DFT results

Q: What does LDA on r2SCAN+rVV10 geometries give for an unsupported (101) nanosheet comprising 6 cationic layers of t-ZrO2 (P42/nmc) (indexed using lattice constants 3.6 × 3.6 × 5.2 Å, uncoated, 1 V_O and 2 Zr-site Gd per lateral cell of 45 Å², dopants confined to the second cation plane from the top) (remark: the same calculation in r2SCAN+rVV10 missed its lab check; the doped film is only metastable with the dopants in the middle)?
A: The segregation energy E_seg relative to the centre of the film (negative if favourable) is -0.397 eV per Gd.